cesium lithium cobalt chloride Cs₂LiCoCl₆ (P3̄m1)
functional: r²SCAN+rVV10
calculated band gap Eg: 1.95 eV

LiBaSeF (P4/nmm)
functional: HSE06 hybrid DFT
magnetization M: 0.00 μB/atom

barium molybdenum technetium oxide Ba₇Mo₂Tc₄O₂₁ (R3̄m)
functional: r²SCAN+U
largest site-resolved magnetic moment: 1.54 μ_B
Js: 0.00 T
energy of the lowest non-ferromagnetic order relative to the ferromagnetic state: -339.4 meV per magnetic atom

CsBa₃PbBi intermetallic (Pmc2₁)
functional: HSE06 hybrid DFT
calculated minimum direct band gap: 0.39 eV

MgB₂O₄ (magnesium metaborate) (P2₁/c)
functional: HSE06 hybrid DFT
calculated minimum direct band gap: 6.85 eV

Ba₂LuO₃Cl (P4/nmm)
functional: HSE06 hybrid DFT
calculated band gap Eg: 4.86 eV

cesium potassium zinc selenide Cs₃KZnSe₃ (P31c)
functional: r²SCAN+rVV10
atomic volume: 37.4 Å³/atom

yttrium niobium boride YNbB₄ (Cmmm)
functional: DFT (PBE)
enthalpy of formation: -0.62 eV/atom

Zn2P2Se6 (R-3)
functional: HSEsol
enthalpy of formation: -0.40 eV/atom

ordered Mg₀.₄Cd₀.₆S (I4̄m2)
functional: r²SCAN+rVV10
crystal density: 3.79 g/cm³
E_compound − E_competing phases: 25 meV per atom
E_coh: 3.42 eV/atom

vanadium technetium chloride VTcCl₆ (P312)
functional: r²SCAN+U
enthalpy of formation: -1.25 eV/atom

ErRh₂Cd intermetallic (Fm3̄m), element: H
functional: r2SCAN meta-GGA
average binding energy of inserted H: 0.34 eV